Simulation summary

Crystal & Symmetry & Case & Method & Remark & Result \\
\hline
indium gallium zinc oxide & P2/m & $\mathrm{F_{i}}$ center, ordered cations, spin moment of 1 μB in the 0 charge state and 0 μB in the -1 charge state & HSE & the carrier changes its orbital on the way; one vibration describes it poorly; from an extrapolated curve; such barriers missed their lab check, and real ones can be far lower & classical hole-capture energy barrier from the crossing of the configuration-coordinate curves, initial charge -1 0.04 eV \\
amorphous multicomponent oxide with In, Ga and Zn cations in a mole ratio of 2:1:1 & - & O atom (bonded to 2 In and 1 Ga; 3.67 Å from the defect) at interstitial H (charge -1; as a hydroxyl; nearest metals Zn at 2.1 Å, Zn at 2.3 Å, Ga at 2.3 Å, In at 2.7 Å and In at 3.0 Å) & HSE06 on r2SCAN geometries & such values missed their lab check; a learned potential made the glass; it may ionize in a larger cell; metals trap two of the electrons, and in HSE06 such forms are almost never as stable as charge +1 & ¹⁷O QCC (C_Q) -3.68 MHz \\
H-covered Si(111) with one H adsorbed on each first-layer Si atom & - & recoil ejection of SiH from the surface, SiH with 3 Si-Si bonds to the surface given 8.74 eV of translational energy straight out along the normal, its Si starting 1.50 Å under the highest atom, single run in a 1.15 nm² cell at 0 K & r2SCAN molecular dynamics & - & net restoring force F acting on the recoiling SiH at 110.43 fs 0.00 eV/Å \\
TiCl4 adsorbed on hydroxylated hexagonal La2O3(0001), with 10.0 OH per nm² & - & coverage 0.83 per nm², intact & r2SCAN+rVV10 & not checked against measurements; one of several forms of this termination; the surface is metastable, as it has a lower form; a bond of the surface opens & adsorption energy E$_{ads}$ (negative = exothermic) -3.57 eV \\
polar orthorhombic (Pca21) Hf0.5Zr0.5O2 with Gd on 6.25% of the cation sites, Ge on 3.12% of the cation sites and compensating vacancies on 1.56% of the O sites & - & stress-free, one quasi-random Zr15Hf14Gd2GeO63 cell, uniform polarization reversal with the polar and spacer layers swapping roles & r2SCAN+rVV10 & - & mean anion shift relative to the cation sublattice 0.502 Å; anion effective charge Z$_{eff}$ averaged over its displacement -1.96 e \\
metallic rhodium & Fm$\bar{3}$m & intrinsic stacking fault on (111), 2% biaxial tensile strain in the plane & r²SCAN & rough & dilatation normal to the fault plane -0.02 Å \\
tetragonal (P42/nmc) Hf0.5Zr0.5O2 with Ce on 6.25% of the cation sites & - & clamped to the polar phase's (111) plane at +2% biaxial strain, in its own lowest orientation, one quasi-random Hf15Zr15Ce2O64 cell & LDA & the same calculation in r2SCAN+rVV10 missed its lab check; the tetragonal cell is distorted, and is tetragonal only on average & energy relative to the polar o-phase (Pca2_1) film 13.4 meV per formula unit \\
magnesium-doped Hf$_{0.5}$Zr$_{0.5}$O$_2$, monoclinic P21/c polymorph, 3.12% cation-site substitution, 1.56% of O sites vacant as compensation & - & in-plane lattice fixed to the polar phase's (111) plane at -1% biaxial strain, most stable orientation of this phase, one Zr$_{16}$Hf$_{15}$MgO$_{63}$ special quasirandom structure & r2SCAN+rVV10 & the monoclinic phase is strongly distorted & average effective coordination number of Mg 5.4; average bond length l$_{av}$ of Mg 2.101 Å; average effective coordination number of Hf 6.3; average bond length l$_{av}$ of Hf 2.113 Å; average effective coordination number of Zr 6.3; average bond length l$_{av}$ of Zr 2.126 Å \\
amorphous HfO$_2$ with 6.7 OH/nm² & - & reaction O-H* + MoO2Cl2 → O-MoO2Cl* + HCl at a full inhibitor layer of acetylacetone (enol) (bound by Hacac + OH* → C5H7O2* + H2O; 3.3 per nm²), A = 1.19 nm² per cell & optB88-vdW//r2SCAN+rVV10 & not checked against measurements; from a constrained structure, not a true saddle; one patch of a glass that a learned potential made & saddle-point energy relative to the isolated reactants 0.22 eV; activation barrier from the adsorbed state 0.99 eV; shift of the transition-state energy by the inhibitor, inhibited less uninhibited surface, each at its best site 1.19 eV \\
conversion of Ti(CH$_3$CH(CH$_2$)CH$_3$)Br$_3$* + H* to TiBr$_3$* + CH$_3$CH(CH$_3$)CH$_3$* over the Al-terminated (110) surface of Al$_3$Ti & - & - & r2SCAN+rVV10//rev-vdW-DF2 & this method puts whole depositions too far uphill; may include the slab's own magnetism; the program warned about an electronic state & ΔE$_r$ (each adsorbed species calculated separately) -0.54 eV \\
rutile germanium oxide & - & $\mathrm{Sn_{Ge}}$ center & HSE & - & sole stable charge state 0.00 e \\
gaseous RuF2Cl2 & - & name: dichlorodifluororuthenium & ωB97M-V//ωB97X-D3(BJ) & a ground state's spin is unsure & electronic energy of the S = 2 state relative to the S = 1 state 0.04 eV; singlet–triplet electronic energy gap (E$_S$ − E$_T$) -0.01 eV \\
the aqueous cleavage of the B-O bond of [B(OH)3-OSiH3]⁻ (a cluster model of borosilicate glass) by OH⁻ & - & 3 further explicit waters, etchant at 1 mol/L, dissociative path & ωB97M-V/SMD//B3LYP-D4 & this method missed its lab check; the change with temperature is unreliable; continuum solvation is poor at so high a charge & maximum Gibbs energy rise from the reactants or any minimum to a later transition state at 80 °C 69.4 kJ mol⁻¹; log10(k$_{Eyring}$/s⁻¹) per bond at 80 °C with 1 mol/L etchant 2.6 \\
molybdenum monophosphide & P$\bar{6}$m2 & free-standing 0.8 nm thick (0001) film, 5-atomic-layer slab, Mo termination on both surfaces, ordered F overlayer adsorbed on the upper one at a coverage of 5.5 atoms/nm², 300 K, current ∥ [11$\bar{2}$0], atomic-sphere projection & r²SCAN & - & ballistic conductance fraction on the F adatoms 0.8 %; relative contribution of atomic layer 1 from the top (molybdenum) to the ballistic conductance 34.2 %; relative contribution of atomic layer 2 from the top (phosphorus) to the ballistic conductance 0.8 %; relative contribution of atomic layer 3 from the top (molybdenum) to the ballistic conductance 31.3 %; relative contribution of atomic layer 4 from the top (phosphorus) to the ballistic conductance 1.0 %; relative contribution of atomic layer 5 from the top (molybdenum) to the ballistic conductance 31.9 % \\
gaseous RhF5 & - & name: rhodium pentafluoride & ωB97X-D3(BJ) & - & length of the shortest bond between central Rh and ligand F 1.791 Å; maximum Rh–F distance (central atom to ligand) 1.847 Å; min ∠F-Rh-F 90 deg; widest F–Rh–F angle 177 deg \\
reaction CH$_2$CHCCH* + O* → CHCHCCH* + OH* on the Ru(10$\bar{1}$5) surface & - & - & harmonic transition-state theory on RPBE//rev-vdW-DF2 & - & log10 k$_{fwd}$ (s⁻¹ per site, unit coverages) at 200 °C -3.4; log10 k$_{fwd}$ (s⁻¹ per site, unit coverages) at 300 °C -0.6; log10 k$_{fwd}$ (s⁻¹ per site, unit coverages) at 400 °C 1.4; log10 of the reverse rate coefficient in s⁻¹ per surface site at 300 °C, for unit coverages of the reacting species 1.4 \\
amorphous In-Ga-Zn oxide (In:Ga:Zn = 10:1:1) & - & Ga atom (bonded to 4 O; 2.35 Å from the defect) at interstitial H (charge -1; as a hydroxyl; nearest metals Ga at 2.4 Å, In at 2.4 Å, Zn at 2.6 Å, In at 2.8 Å and In at 3.1 Å) & r²SCAN & not checked against measurements; a learned potential made the glass; metals trap two of the electrons, and in HSE06 such forms are almost never as stable as charge +1; includes a lasting rearrangement of the glass; without the cell's charged background, about 0.2 eV higher per unit of positive charge; with the core hole its sign may differ & Ga 1s BE shift (initial state only) vs. mean Ga BE of the defect-free film 0.06 eV; initial-state Ga 1s core-level binding energy shift relative to the same atom in the defect-free structure 0.17 eV \\
pristine tungsten (110) substrate & - & S atom (in C2H5S; bonded to C, and to 3 W of the surface) of the adsorbed product of the step EtSH → SEt* + H* (EtSH dissociates at a bond to H), surface coverage 0.88 nm⁻² & r2SCAN ΔSCF on r2SCAN+rVV10 geometries & its lab check passed, but had no case like this; the product may have lower forms & S 2p3/2 core-level binding energy (CLBE, Fermi-level reference, aligned to one measured peak) 162.88 eV \\
clean (110) surface of molybdenum & - & NH3 adsorbed, A = 1.12 nm² per cell & transition-state theory on rev-vdW-DF2//r2SCAN+rVV10 & this method missed its lab check on desorption & k$_B$ T² d ln k$_{des}$/dT for molecular desorption at 250 °C 1.00 eV; common logarithm of k$_{des}$ in s⁻¹ for the molecularly adsorbed species leaving intact at 150 °C 3.3; common logarithm of k$_{des}$ in s⁻¹ for the molecularly adsorbed species leaving intact at 250 °C 5.6; common logarithm of k$_{des}$ in s⁻¹ for the molecularly adsorbed species leaving intact at 350 °C 7.1; common logarithm of k$_{des}$ in s⁻¹ for the molecularly adsorbed species leaving intact at 450 °C 8.2 \\
Si–Si bond cleavage by water in the Si cluster model Si(OH)$_3$-SiH$_2$OH in the aqueous phase & - & 3 additional explicit water molecules, pure water, associative mechanism & r2SCAN-D4/SMD//B3LYP-D4 & this method missed its lab check & maximum Gibbs energy rise from the reactants or any minimum to a later transition state at 25 °C 103.4 kJ mol⁻¹; log10(k$_{Eyring}$/s⁻¹) per bond at 25 °C in pure water -5.3 \\
SiH3CH3 adsorbed on Si-terminated ZrSi2(021) (axes c < a < b) & - & - & r2SCAN+rVV10//rev-vdW-DF2 & the same calculation in rev-vdW-DF2 missed its lab check on binding energies & Gibbs adsorption energy within the harmonic approximation at 200 °C and 10 Pa 0.65 eV; Gibbs adsorption energy within the harmonic approximation at 300 °C and 10 Pa 0.88 eV; Gibbs adsorption energy within the harmonic approximation at 400 °C and 10 Pa 1.09 eV \\
freestanding (111)-oriented monoclinic Hf$_{0.5}$Zr$_{0.5}$O$_2$ (P21/c) thin film with a thickness of 5 cation layers & - & hafnium and zirconium occupying alternate planes, 5 H$_2$O added to each face of the 49 Å² cell & one-shot HSE06 on r2SCAN+rVV10 orbitals and geometries & this method missed its lab check; some molecules are loosely bound and turn easily; sensitive to the arrangement of H; the k-mesh can miss a band edge & IP (bulk VBM, higher-vacuum-level side) 6.20 eV; depth of the bulk valence band maximum below the lower of the two surface vacuum levels 6.11 eV \\
amorphous SiO$_2$ with 4.1 OH/nm² & - & band of the antisymmetric C-H stretch of CH3 bonded to N (the higher in wavenumber of 2 such; 4 modes per cell) at the reacting site before the step O-H* + O-Hf(C5H5)(NMe2)2* → (O)2Hf(C5H5)(NMe2)* + HNMe2 (earlier: HfCp(NMe2)3 binds at O-H and loses NMe2 as HNMe2), in-plane cell area of 1.5 nm² & r2SCAN+rVV10 & such values missed their lab check in r2SCAN+rVV10; one small patch, and a learned potential made the glass & min. harmonic freq. in the band 3051 1/cm; maximum harmonic wavenumber among the band's modes 3109 1/cm; harmonic vibrational wavenumber for light polarised along the surface normal 3083 1/cm; harmonic frequency for in-plane polarization 3061 1/cm \\
calcium- and vanadium-codoped wurtzite AlN, with 4.17% and 2.08% of cation sites occupied, respectively & - & zero stress, single Al$_{45}$Ca$_2$VN$_{48}$ SQS, lowest-energy unconstrained switching path found, 48 f.u. reversed & r2SCAN+rVV10 & - & volume per cation at the transition state 21.74 Å^3; c/a ratio at the transition state 1.623; theoretical energy gap (at the transition state) 1.6 eV \\
sp²-bonded amorphous BN & - & reaction B-N + HF → B-F + H-N of one molecule with one B-N bond, for one representative 1.46 Å B–N bond, attacked B coordinated by 3 N, leaving N by 3 B, at 121° and 129° to the breaking bond & transition-state theory on r2SCAN+rVV10 & not checked against measurements; the glass is a bond-switching model; no tunnelling or back reaction & log10(A/s⁻¹) at 900 °C (ZPE term included in A) 12.4 \\
OH/NH-covered β-Si$_3$N$_4$(0001), with 6.0 OH nm⁻² and 6.0 NH nm⁻² & - & reaction N-H* + Hf(NMe2)4 → N-Hf(NMe2)3* + HNMe2 (Hf(NMe2)4 = tetrakis(dimethylamido)hafnium) at a full inhibitor layer of bis(dimethylamino)dimethylsilane (bound by SiMe2(NMe2)2 + H* → SiC4H12N* + C2H7N; 2.0 per nm²), A = 1.50 nm² per cell & HSE06-D3(BJ)//r2SCAN+rVV10 & not checked against measurements; a surface atom is drawn up, over an unknown barrier; from a constrained structure, not a true saddle; other bonds change too; the slab has a lower form & saddle-point energy relative to the isolated reactants 4.73 eV; activation barrier from the adsorbed state 5.39 eV; shift of the transition-state energy by the inhibitor, inhibited less uninhibited surface, each at its best site 5.06 eV \\
F-terminated amorphous Al$_2$O$_3$ (7.2 F nm⁻²) & - & reaction HfCl4 → HfCl3* + Cl*, A = 1.11 nm² per cell & rev-vdW-DF2//r2SCAN+rVV10 & r2SCAN+rVV10 missed its lab check on barriers; an unconfirmed saddle; one patch of a glass that a learned potential made; the slab has a lower form & saddle-point energy relative to the isolated reactants -0.95 eV \\
oxygen vacancy in amorphous In–Ga–O (In:Ga = 1:5) & - & 180-atom model no. 3 & r²SCAN & a learned potential made the glass; not checked against measurements; the RPA puts such levels lower in energy & CTL (+2/0) depth from the CBM, most stable site at each charge -0.26 eV \\
reaction Al(iPr-amd)Cl* → AlCl* + iPr-amd* on Al/Co-terminated CoAl(110) & - & iPr-amd: N,N'-diisopropylacetamidinate & harmonic transition-state theory on optB88-vdW//rev-vdW-DF2 & the same calculation in rev-vdW-DF2 missed its lab check on barriers & log10 of the reverse rate coefficient in s⁻¹ per surface site at 300 °C, for unit coverages of the reacting species 9.9 \\
amorphous multicomponent oxide with In, Ga and Zn cations in a mole ratio of 1:1:4 & - & Zn atom (bonded to 4 O at 1.90 to 2.04 Å) (the lower in coupling of 2 such), no defects, quench #1 & LAK on r2SCAN geometries & such values missed their lab check; a learned potential made the glass & ⁶⁷Zn quadrupolar coupling constant C_Q -18.5 MHz \\
clean (110) surface of tantalum & - & reaction MoOCl4 → MoCl4* + O*, A = 1.23 nm² per cell & r2SCAN+rVV10 & this method missed its lab check on barriers; a higher saddle may lie on the way & saddle-point energy relative to the isolated reactants -8.60 eV; highest energy barrier from a minimum lying on the path itself 0.37 eV \\
zinc-blende InP & F-43m & B on In's site, charge 0, Td symmetry, local vibrational mode: the 2nd highest of 2, 3-fold degenerate, in a phonon gap & r²SCAN & its lab check passed, but had no case like this & ¹¹B→¹⁰B isotope shift of the harmonic frequency for the defect's B atom 1.1 1/cm \\